Relaxed structures from a DFT study of a free-standing 1.3 nm thick (0001) film of TaN (P-6m2); 9 atomic layers, both faces Ta-terminated, with 6.7 O atoms/nm² adsorbed in an ordered layer on the top face

They can include metastable forms, forms that only their symmetry keeps from distorting, and reference structures, such as a clean host or a free molecule. Many lattices were held, and may come from another functional.

A film (8 N, 1 O and 10 Ta atoms), relaxed in PBEsol:
19
Lattice="4.4058 2.5437 0 -1.4686 2.5437 0 0 0 26.5" pbc="T T F"
Ta 1.452 2.546 7.528
Ta 4.389 2.546 7.529
N -0.018 1.698 8.982
N 2.919 1.699 8.982
Ta 1.448 2.546 10.389
Ta 4.385 2.546 10.389
N -0.023 1.698 11.833
N 2.915 1.698 11.833
Ta 1.445 2.546 13.264
Ta 4.383 2.546 13.263
N -0.02 1.7 14.702
N 2.91 1.696 14.703
Ta 1.443 2.545 16.144
Ta 4.383 2.547 16.134
N -0.027 1.697 17.545
N 2.912 1.698 17.528
Ta 4.366 2.538 18.985
Ta 1.576 2.623 19.054
O 1.408 0.83 20.094

A film (8 N, 1 O and 10 Ta atoms), relaxed in PBEsol:
19
Lattice="4.4058 2.5437 0 -1.4686 2.5437 0 0 0 26.5" pbc="T T F"
Ta 1.44 2.557 7.536
Ta 4.377 2.557 7.536
N -0.028 1.71 8.987
N 2.909 1.71 8.987
Ta 1.44 2.557 10.396
Ta 4.377 2.557 10.396
N -0.029 1.709 11.834
N 2.909 1.71 11.834
Ta 1.44 2.557 13.271
Ta 4.377 2.557 13.27
N -0.028 1.71 14.7
N 2.908 1.709 14.705
Ta 1.437 2.556 16.142
Ta 4.38 2.559 16.144
N -0.025 1.712 17.554
N 2.895 1.702 17.556
Ta 1.442 2.559 19.04
Ta 4.376 2.557 18.994
O 2.995 1.759 20.198

A film (8 N, 1 O and 10 Ta atoms, net moment 0.3 μB), relaxed in r2SCAN:
19
Lattice="4.4058 2.5437 0 -1.4686 2.5437 0 0 0 26.5" pbc="T T F"
Ta 1.44 2.557 7.486
Ta 4.377 2.557 7.486
N -0.029 1.71 8.957
N 2.909 1.71 8.957
Ta 1.44 2.557 10.372
Ta 4.377 2.557 10.372
N -0.029 1.709 11.822
N 2.908 1.709 11.822
Ta 1.44 2.557 13.268
Ta 4.377 2.557 13.267
N -0.029 1.71 14.707
N 2.907 1.709 14.713
Ta 1.436 2.555 16.16
Ta 4.379 2.559 16.161
N -0.025 1.711 17.578
N 2.893 1.701 17.587
Ta 4.377 2.557 19.036
Ta 1.442 2.559 19.085
O 3 1.762 20.243
